Within r2SCAN, Ti3CuC (space group Pm-3m) is found to have a states at the Fermi level per eV per atom of its element (Ti 3d) of 0.62, a states at the Fermi level per eV per atom of its element (Cu 3d) of 0.20 and a states at the Fermi level per eV per atom of its element (C 2p) of 0.046. Within r2SCAN+U+rVV10, RbPbVCl6 (space group P312) is found to have an electron effective mass of 10.00 m_e. V2RhPt5 (space group Pbam) was studied in r2SCAN, where its mean Bader charge (V) equals 1.38 e, its mean Bader charge (Rh) equals -0.16 e and its mean Bader charge (Pt) equals -0.52 e. Within r2SCAN shifted to the HSE06 gap, BaAuF6 (space group P-1) is found to have a refractive index at long wavelengths of 1.80, an electronic permittivity of 3.25, a refractive index at 589 nm of 1.90, a birefringence at long wavelengths of 0.183, a birefringence at 589 nm of 0.340 and an onset of direct absorption at 1 per μm of 2.65 eV.